Computed values

When the intermediate in the aqueous oxidation of the Ge-H bond of GeH(SiH3)(OH)-H (a cluster model of SiGe) by HO2⁻ (3 further explicit waters, etchant at 1 mol/L, multistep oxidation; at this point: adduct) is calculated with ωB97M-V/SMD//B3LYP-D4, the bond order (Wiberg) of the Ge–H linkage to the departing fragment is 0.92, the net atomic charge of the germanium centre from intrinsic atomic orbitals is 0.64 e and the IAO charge on the leaving H is -0.12 e.

When the transition state in the aqueous cleavage of the Ge-H bond of GeH(GeH3)2-H (a cluster model of germanium) by water (helped by F⁻) (3 further explicit waters, etchant at 1 mol/L, direct path with no adduct; at this point: Ge-O forms, Ge-H breaks and H transfer) is calculated with ωB97M-V/SMD//B3LYP-D4, the bond order (Wiberg) of the Ge–H linkage to the departing fragment is 0.34, the net atomic charge of the germanium centre from intrinsic atomic orbitals is 0.42 e, the IAO charge on the leaving H is -0.30 e and the Wiberg bond index (WBI) for the incipient Ge–O bond is 0.46.

When the transition state in the aqueous oxidation of the Ge-H bond of Ge(GeH3)2(OH)-H (a cluster model of germanium) by peracetic acid (3 further explicit waters, etchant at 1 mol/L, one-step oxidation; at this point: Ge-O forms, H-O forms, Ge-H breaks and O-O breaks) is calculated with ωB97M-V/SMD//B3LYP-D4 (remark: probably too high, as this functional overestimates saddles with a long O-O bond), the bond order (Wiberg) of the Ge–H linkage to the departing fragment is 0.68, the net atomic charge of the germanium centre from intrinsic atomic orbitals is 0.60 e, the IAO charge on the leaving H is -0.02 e and the Wiberg bond index (WBI) for the incipient Ge–O bond is 0.10.

When the intermediate in the aqueous cleavage of the Ge-H bond of GeH(SiH3)F-H (a cluster model of SiGe) by F⁻ (3 further explicit waters, etchant at 1 mol/L, associative path; at this point: adduct) is calculated with ωB97M-V/SMD//B3LYP-D4, the bond order (Wiberg) of the Ge–H linkage to the departing fragment is 0.94, the net atomic charge of the germanium centre from intrinsic atomic orbitals is 0.66 e, the IAO charge on the leaving H is -0.10 e and the Wiberg bond index of the newly formed Ge–O bond is 0.48.